Calculated properties

At the r2SCAN level, tetragonal tungsten manganese boride (WMnB) (space group #83) shows a largest local moment of 2.61 μ_B, a net magnetization of 0.00 T, a magnitude of the spin polarisation of the Fermi-level density of states of 0.0 % and a magnetic energy difference ΔE = E_other − EFM (lowest-energy other order) of -32 meV per magnetic atom.

At the r2SCAN level, Li3BAs2Se8 (space group I-4) shows a total magnetic moment per atom of 0.00 μ_B/atom.

At the r2SCAN+rVV10 level, orthorhombic Eu2 F1 I1 O1 (space group #67) shows an E_form of -3.08 eV atom⁻¹.

According to r2SCAN, tetragonal uranium nickel phosphide (UNi4P2) (space group #136) has a total magnetic moment per atom of 0.00 μ_B/atom.